First-principles data

BEEF-vdW predicts that Al₄In₂P₃Sb₃ (#156) (-3% (112̄0) biaxial strain) has an E_strained − E_unstrained of 17.57 meV/atom and a mean in-plane stress σ_∥ (positive = tensile) of -3.497 GPa.